[DFT (r2SCAN)] intermetallic Ca2LaZn2 (Cmcm, orthorhombic): formation enthalpy = -0.19 eV/atom